First-principles data

crystal; space group; system; functional; remark; magnetic moment [Bohr magnetons per atom]; experimental value
L12 FePd₃; -; +1.5% (110) biaxial strain; OFR2; -; 1.08; unstrained FePd3 (Cu3Au type, Pm-3m): saturation moment per atom 1.1 μB (polycrystal, atomically ordered, extrapolated to 0 K, magnetisation)
NaLi2Fe3O6; C2/m; -; GGA-PBEsol; -; 0.59; -
Y2TiIn2; Immm; -; GGA-PBEsol; doubtful: two programs disagree under PBEsol; 0.34; -
RbCeS₂; R3̄m; +1.2% [11̄00] uniaxial strain; HSE; -; 0.25; -
iron(III) tantalate (FeTaO₄); F222; -; HISS; -; 0.00; -
AgCr₂BiF₈; I422; -; LDA; -; 0.67; -
Ni₅Si; Cmmm; -; HSE; -; 0.56; -
CuMnAs; P4/nmm; -1% biaxial strain in the (001) plane; GGA-PBEsol; not the ground state; 0.89; -
MnNiIrPt; Pmmm; with the lattice vectors of VNiIrPt; HSE; -; 1.44; -
FeNi₄; Immm; -; LDA; -; 0.99; Ni0.8Fe0.2 (alloy, Fm-3m): saturation moment per atom 1 μB
NiVF6; R-3; on the lattice of NiWF6; HSE; -; 0.38; -
CuPtF₆; R3̄; +1% [0001] uniaxial strain; GGA-PBEsol; -; 0.12; -